Computed values

Compound & Space group & Case & Functional & Remark & ΔE relative to the Cm ordered structure (46% unlike pairs) [meV/atom] \\
\hline
SrMg3PbN4 & P-1, No. 2 & P1 chemical order, 27% hetero-pairs & PET-MAD-S 1.6+D3(BJ) (machine-learned potential) & doubtful: a label or description may not fit the structure that was computed & -7.963 \\
PbCd2ZnSe4 & P1 & P1 order with 54% unlike pairs & HSE06 & - & -6.081 \\
Mg2CuInSe4 & P1, No. 1 & P1 chemical order, 50% hetero-pairs & GGA-PBEsol & - & 8.162 \\